Computed values

a-InGaZnO4 (cooling rate 270 K/ps), O atom (neighbours Zn at 1.96 Å (which has 4 O), Zn at 1.97 Å (3 O), Ga at 2.11 Å (5 O), In at 2.19 Å (6 O); 3.38 Å from the defect) at an O vacancy holding one H (charge -1; as H on metal; the missing O was bonded to 1 In, 1 Ga and 2 Zn; nearest metals Ga at 1.9 Å, Zn at 2.1 Å, In at 2.3 Å, Ga at 2.4 Å and Zn at 2.5 Å) by HSE06 ΔSCF on r2SCAN geometries (remark: not checked against measurements; a learned potential made the glass; metals trap two of the electrons, and in HSE06 such forms are almost never as stable as charge +1; without the cell's charged background, about 0.2 eV higher per unit of positive charge) -> O 1s XPS binding energy shift vs. the mean over O atoms in the defect-free film 0.01 eV